{"compound": "BaCaZnAs2", "space_group": "Cmc21", "system": "(1 1 0) surface, thickness t = 8.4 Å", "method": "r²SCAN", "electron affinity [eV]": 1.63}